| compound | space group | theory | result |
|---|---|---|---|
| monoclinic Cr2CsF6 | C2/m | r²SCAN+U | theoretical density 4.04 g/cm³; energy relative to competing phases -2 meV/atom |
| cubic Al2RhLi | Fm-3m | DFT (r2SCAN) | theoretical density 5.05 g/cm³; energy relative to competing phases -30 meV/atom; E_coh per atom 4.29 eV per atom; density of states at the Fermi level 0.35 per eV per atom |
| rhombohedral CoAgBr3 | R3c | r²SCAN+U+rVV10 | theoretical density 5.63 g/cm³; energy relative to competing phases 64 meV/atom |
| WMn2B2 | Pmc21 | DFT (r2SCAN) | theoretical density 10.61 g/cm³; energy relative to competing phases 15 meV/atom; E_coh per atom 5.75 eV per atom; density of states at the Fermi level 0.30 per eV per atom |
| orthorhombic Co3Mn2VAs3 | Imm2 | DFT (r2SCAN) | theoretical density 7.39 g/cm³; energy relative to competing phases 26 meV/atom; E_coh per atom 4.12 eV per atom; density of states at the Fermi level 0.31 per eV per atom |
| LiZnPS4 | P-42c | r²SCAN+rVV10 | theoretical density 2.66 g/cm³; E_coh per atom 3.51 eV per atom |
| KI3 | Pnma | r²SCAN+rVV10 | theoretical density 4.29 g/cm³; energy relative to competing phases -14 meV/atom; E_coh per atom 2.19 eV per atom |
| monoclinic HoCsF4 | C2/m | r²SCAN+rVV10 | theoretical density 5.29 g/cm³; energy relative to competing phases 41 meV/atom |